First-principles data

We ran r2SCAN+rVV10//rev-vdW-DF2 on SiH4* dissociation to SiH3* + H* on Cl/Mo(110) with 5.3 Cl atoms/nm² (A = 1.12 nm²) (remark: the same calculation in rev-vdW-DF2 missed its lab check on clean surfaces' barriers; the layer rearranges into a higher form than its reference, and a lower one may exist; the clean surface's value is doubtful) and found that its E_TS(covered) − E_TS(clean), both relative to the gas phase is 0.83 eV.
We ran optB88-vdW//rev-vdW-DF2 on the reaction Ni(iPr-amd)2* → Ni(CH3CH(CH2)NC(CH3)NCH(CH3)CH3)(iPr-amd)* + H* on Al/Ni-terminated NiAl(110) precovered with 7.3 CH3 per nm² (1.64 nm² cell, iPr-amd: N,N'-diisopropylacetamidinate) (remark: the same calculation in rev-vdW-DF2 missed its lab check on clean surfaces' barriers; the clean surface was searched harder than the layer; it binds differently on the clean surface) and found that its E_TS(covered) − E_TS(clean), both relative to the gas phase is 1.74 eV.
When the reaction RhCp(CO)2* → Rh(CO)2* + (Cp)* on Rh(111) precovered with 1.9 (Cp) per nm² (1.57 nm² cell) is calculated with rev-vdW-DF2 (remark: this method missed its lab check on clean surfaces' barriers; DFT didn't follow the whole path; the clean surface's value is doubtful; it binds differently on the clean surface), the E_TS(covered) − E_TS(clean), both relative to the gas phase is 0.48 eV.
When the reaction Cu(acac)2* → Cu(CH3C(O)CHC(CH2)O)(acac)* + H* on Al-terminated θ-CuAl2(001) precovered with 15.9 Al per nm² (1.83 nm² cell, acac: acetylacetonate) is calculated with optB88-vdW//rev-vdW-DF2 (remark: the same calculation in rev-vdW-DF2 missed its lab check on clean surfaces' barriers; the clean surface was searched harder than the layer), the E_TS(covered) − E_TS(clean), both relative to the gas phase is 0.56 eV.
We ran RPBE//rev-vdW-DF2 on the reaction Ir(C2H4)2(acac)* → Ir(C2H4)(acac)* + C2H4* on Ir(211) precovered with 4.4 Al per nm² (1.82 nm² cell, acac: acetylacetonate) (remark: DFT didn't follow the whole path; the clean surface's value is doubtful; it binds differently on the clean surface) and found that its E_TS(covered) − E_TS(clean), both relative to the gas phase is 0.22 eV.
When the reaction Ru(C6H6)(chd)* → Ru(C6H6)* + chd* on Ru(0001) precovered with 7.5 NH per nm² (1.59 nm² cell, chd: 1,3-cyclohexadiene) is calculated with r2SCAN+rVV10//rev-vdW-DF2 (remark: the same calculation in rev-vdW-DF2 missed its lab check on clean surfaces' barriers; the clean surface's value is doubtful; DFT didn't follow the whole path; it binds differently on the clean surface), the E_TS(covered) − E_TS(clean), both relative to the gas phase is 1.73 eV.
When the reaction SiH4* → SiH3* + H* on Ni/Si-terminated NiSi(111) precovered with 1.9 acac per nm² (1.54 nm² cell, acac: acetylacetonate) is calculated with r2SCAN+rVV10//rev-vdW-DF2 (remark: the same calculation in rev-vdW-DF2 missed its lab check on clean surfaces' barriers; the clean surface's cell may differ in width; the clean surface's value is doubtful), the E_TS(covered) − E_TS(clean), both relative to the gas phase is -0.01 eV.
When the reaction Co(CH3NC(CH3)NCH2)* → Co* + CH3NC(CH3)NCH2* on Co/Si-terminated CoSi(100) precovered with 6.8 SiCl per nm² (A = 1.17 nm²) is calculated with RPBE//rev-vdW-DF2 (remark: the layer has a lower arrangement that the search missed; the saddle has no imaginary mode on a rigid slab; the layer rearranges into a lower form than its reference; it binds differently on the clean surface), the E_TS(covered) − E_TS(clean), both relative to the gas phase is 1.11 eV.
We ran optB88-vdW//rev-vdW-DF2 on the reaction OH* → H* + O* on Si-terminated tetragonal MoSi2(112) precovered with 12.1 O per nm² (A = 1.24 nm²) (remark: the same calculation in rev-vdW-DF2 missed its lab check on clean surfaces' barriers; the layer has a lower arrangement that the search missed; the barrier may be too high, as the path starts above the reactants' lowest state; the surface itself rearranges; may include a further rebuilding of the surface) and found that its E_TS(covered) − E_TS(clean), both relative to the gas phase is 0.14 eV.
When the reaction SiH3Cl* → SiH2Cl* + H* on Si-terminated CoSi2(111) precovered with 5.4 SiCl per nm² (A = 1.12 nm²) is calculated with r2SCAN+rVV10//rev-vdW-DF2 (remark: the same calculation in rev-vdW-DF2 missed its lab check on clean surfaces' barriers; DFT didn't follow the whole path; the clean surface's value is doubtful), the E_TS(covered) − E_TS(clean), both relative to the gas phase is 0.25 eV.
When the reaction HBr* → Br* + H* on Si-terminated C54-TiSi2(111) precovered with 18.4 Si per nm² (A = 1.36 nm²) is calculated with r2SCAN+rVV10//rev-vdW-DF2 (remark: the same calculation in rev-vdW-DF2 missed its lab check on clean surfaces' barriers; the surface itself rearranges; the layer rearranges into a lower form than its reference; the layer is metastable; a lower path, on which other bonds change too, may exist; the clean surface's value is doubtful), the E_TS(covered) − E_TS(clean), both relative to the gas phase is -0.21 eV.
We ran r2SCAN+rVV10//rev-vdW-DF2 on Ir(CH2CHCH2)3* dissociation to Ir(CH2CHCH2)2(CH2CHCH)* and H* on the Al/Ir-terminated IrAl(110) surface at a preadsorbed CH2CHCH2 coverage of 2.8 nm⁻² (A = 1.79 nm²) (remark: the same calculation in rev-vdW-DF2 missed its lab check on clean surfaces' barriers; the clean surface was searched harder than the layer; it binds differently on the clean surface) and found that its E_TS(covered) − E_TS(clean), both relative to the gas phase is 0.21 eV.